Computed values

C13H16O4 (No. 4)
functional: HSE
computed electronic band gap: 5.53 eV